formula & symmetry & method & conduction-band effective mass [m0] \\
\hline
Y6TeO12 & R-3 & DFT-r2SCAN & 0.94 \\
MgTcF$_6$ & P$\bar{3}$1c & DFT-r2SCAN & 31.00 \\
KUSiO5 & C2/c & r2SCAN+U & 4.90 \\
Sn(OH)Br & C2/m & r2SCAN+rVV10 & 0.39 \\
Na$_2$CrO$_4$·4H$_2$O & P2$_1$/c & DFT-r2SCAN & 41.00 \\
CsNbF$_6$ & R$\bar{3}$ & DFT-r2SCAN & 36.00 \\
Tl3Zn2NiF9 & P-3m1 & r2SCAN+U & 1.90 \\
Li2EuSiO4 & I-42m & DFT-r2SCAN & 0.52 \\
KNa$_2$SbF$_6$ & R3 & DFT-r2SCAN & 1.10 \\
CoAlTeO6 & C2/c & r2SCAN+U & 9.40 \\
V$_2$O$_3$ & P1 & r2SCAN+U & 24.00 \\
K$_2$Te$_2$ & P$\bar{6}$2m & r2SCAN+rVV10 & 0.25 \\
Tl2ZrF6 & P42/mnm & DFT-r2SCAN & 0.92 \\
Na$_2$NiOsO$_6$ & P2$_1$/c & r2SCAN+U & 2.70 \\
SrNdCuS$_3$ & Pnma & DFT-r2SCAN & 0.65 \\
LiLaPaN3 & Cmcm & DFT-r2SCAN & 0.91 \\
Mn3GeS7 & P1 & r2SCAN+rVV10 & 0.86 \\
C16H20O & P-1 & r2SCAN+rVV10 & 37.00 \\
RaMn2O3 & Immm & r2SCAN+U & 0.35 \\
H$_3$O$_2$ & C2/c & r2SCAN+rVV10 & 1.40 \\
C6H2N3O7Tl & P21/c & r2SCAN+rVV10 & 4.30 \\
Ca$_3$SiO$_4$Cl$_2$ & P2$_1$/c & DFT-r2SCAN & 0.63 \\
InNbF6 & R-3m & DFT-r2SCAN & 9.00 \\
C3H4N3ORbS3 & P-1 & r2SCAN+rVV10 & 2.30 \\